formula & system & functional & result \\
\hline
the reactant complex of the gas-phase ligand exchange Ir(MeCp)(chd) + AlH3 → IrH(chd) + AlH2(MeCp) & singlet; chd: 1,3-cyclohexadiene & ωB97X-D3(BJ) & Al-C distance (bond that the reaction forms) 2.84 Å; Al-C Mayer bond order (bond that the reaction forms) 0.15 \\
reactant complex of the gas-phase ligand exchange CoCp2 + AlCl3 → CoCpCl + AlCpCl2 & 2S+1 = 2 & ωB97X-D3(BJ) & Al-C distance (bond that the reaction forms) 2.15 Å; Al-C Mayer bond order (bond that the reaction forms) 0.59 \\
gaseous AlMe(hfac) & name: (hexafluoroacetylacetonato)(methyl)aluminium & ωB97X-D3(BJ) & Al-C distance (center to ligand) 1.916 Å; Al-O distance (center to ligand) 1.721 Å; C-Al-O angle 127 degrees; O-Al-O angle 106 degrees \\
intermediate of the gas-phase ligand exchange Ir(MeCp)(chd) + AlH3 → IrH(chd) + AlH2(MeCp) & singlet, with both the old and the new bonds; chd: 1,3-cyclohexadiene & ωB97X-D3(BJ) & Al-C distance (bond that the reaction forms) 2.00 Å; Al-C Mayer bond order (bond that the reaction forms) 1.11 \\
pre-reaction adduct for gas-phase formation of Al(OSiH$_3$)(CH$_3$)$_2$ and CH$_4$ from Al(CH$_3$)$_3$ and SiH$_3$OH & singlet; second reactant: a molecular model of a lone silanol, in its smallest model; surface modeled: silica & ωB97X-D3(BJ) & Al-C distance (bond that the reaction breaks) 1.98 Å; Al-C Mayer bond order (bond that the reaction breaks) 1.03; H-O distance (bond that the reaction breaks) 0.96 Å; H-O Mayer bond order (bond that the reaction breaks) 0.91; Al-O distance (bond that the reaction forms) 2.03 Å; Al-O Mayer bond order (bond that the reaction forms) 0.39 \\
intermediate formed when Ga(C$_2$H$_5$)$_3$ undergoes gas-phase ligand exchange with Al(CH$_3$)$_3$ to yield Ga(C$_2$H$_5$)$_2$(CH$_3$) and Al(C$_2$H$_5$)(CH$_3$)$_2$ & singlet, with both the reactant and the product bonds & ωB97X-D3(BJ) & Al-C distance (bond that the reaction forms) 2.16 Å; Al-C Mayer bond order (bond that the reaction forms) 0.54 \\
prereaction complex for gas-phase formation of Al(CH$_3$)$_2$(OOH) and CH$_4$ from Al(CH$_3$)$_3$ and H$_2$O$_2$ by protonolysis & singlet state & ωB97X-D3(BJ) & Al-C distance (bond that the reaction breaks) 1.99 Å; Al-C Mayer bond order (bond that the reaction breaks) 0.97; H-O distance (bond that the reaction breaks) 0.98 Å; H-O Mayer bond order (bond that the reaction breaks) 0.93; Al-O distance (bond that the reaction forms) 2.07 Å; Al-O Mayer bond order (bond that the reaction forms) 0.43 \\
gaseous Al(nPr)Cl2 & - & PBE0-D3(BJ) & Al-C distance (centre to ligand) 1.940 Å; Al-Cl distance (centre to ligand) 2.094 Å; intrinsic atomic orbital charge on the central Al 1.05 e; Bader charge on the central Al 2.33 e \\
gaseous Al(iPr)3 & name: triisopropylaluminium & ωB97X-D3(BJ) & Al-C distance (center to ligand) 1.967 Å; smallest C-Al-C angle 119 degrees; largest C-Al-C angle 120 degrees \\
the gas-phase insertion Al(CH3)3 + SiH2 → Al(SiH2CH3)(CH3)2 & - & ωB97X-D3(BJ) & Al-C distance (broken bond, in the product) 3.64 Å; Al-C Mayer bond order (broken bond, in the product) 0.00; Al-Si distance (new bond in the product) 2.45 Å; Al-Si Mayer bond order (new bond in the product) 0.90; Si-C distance (new bond in the product) 1.89 Å; Si-C Mayer bond order (new bond in the product) 1.10 \\
the reactant complex of the gas-phase ligand exchange Al(CH3)2Cl + AlH(CH3)2 → AlH(CH3)Cl + Al(CH3)3 & singlet & ωB97X-D3(BJ) & Al-C distance (bond that the reaction breaks) 1.94 Å; Al-C Mayer bond order (bond that the reaction breaks) 1.12; Al-H distance (bond that the reaction breaks) 1.72 Å; Al-H Mayer bond order (bond that the reaction breaks) 0.47; Al-H distance (bond that the reaction forms) 1.72 Å; Al-H Mayer bond order (bond that the reaction forms) 0.47 \\
gas-phase ligand exchange WH2Cp2 + AlH3 → WH3Cp + AlH2Cp & - & ωB97X-D3(BJ) & Al-C distance (new bond in the second product) 2.23 Å; Al-C Mayer bond order (new bond in the second product) 1.88; Hirshfeld charge on the Al in the second product 0.40 e \\